formula & case & theory & remark & result \\
\hline
α-cristobalite SiO2(101) with 4.9 NH2 per nm² & reaction N-H* + Hf(MeCp)2Me(OMe) → N-Hf(MeCp)2Me* + MeOH (Hf(MeCp)2Me(OMe) = methoxo(methyl)bis(methylcyclopentadienyl)hafnium), 1.63 nm² cell & r²SCAN+rVV10 & the slab has a lower form; the surface is metastable, as it has a lower form & H–O separation at the saddle point for the bond that forms 1.09 Å; Hf–N separation at the saddle point for the bond that forms 2.36 Å; d$_{TS}$(N–H) of the bond cleaved in the reaction 1.46 Å; d$_{TS}$(Hf–O) of the bond cleaved in the reaction 2.31 Å; lower bound on the imaginary frequency along the reaction coordinate at the transition state 200 1/cm; zero-point correction to the TS energy referenced to the separated reactants 0.03 eV \\
hydroxylated monoclinic ZrO2(-111), with 4.5 bridging OH per nm², carrying the product of Ru(acac)2(CO)2 → Ru(acac)(CO)2* + acac* & reaction Ru(acac)(CO)2* + H2 → RuH(CO)2* + Hacac, lateral cell area: 1.33 nm² & r²SCAN+rVV10 & the precursor's own reaction is doubtful & H–O separation at the saddle point for the bond that forms 1.28 Å; Ru–H separation at the saddle point for the bond that forms 1.72 Å; H-H distance at the transition state, for a bond that the reaction breaks 0.93 Å; shorter of the two scissile zirconium–oxygen bond distances at the transition state 2.35 Å; zirconium–oxygen distance in the transition state for the longer of the two such bonds broken in the reaction 2.71 Å; shorter of the two scissile ruthenium–oxygen bond distances at the transition state 2.10 Å \\
wurtzite CoO(0001) with 5.7 bridging OH per nm² (a model of cobalt's native oxide), carrying the product of MoOF4 → MoOF3* + F* & reaction MoOF3* + H2 → MoHF3(OH)*, lateral cell area: 1.40 nm² & r²SCAN+rVV10 & the precursor's own reaction is doubtful & H–O separation at the saddle point for the bond that forms 1.23 Å; Mo–H separation at the saddle point for the bond that forms 1.96 Å; H-H distance at the transition state, for a bond that the reaction breaks 1.03 Å; lower bound on the imaginary frequency along the reaction coordinate at the transition state 1392 1/cm \\